Computed values

crystal  case  functional  remark  stable charge with the Fermi level at the VBM of amorphous ZrO2 [e]  stable charge with the Fermi level at the CBM of amorphous ZrO2 [e]
V_O with added F near the a-ZrO2/a-Al2O3 interface  5.2 Å from interface 1 on the amorphous Al2O3 side  HISS  one site in one model; shallow levels aren't counted; a nearby site is lower; a lower state of another sort isn't counted  3  1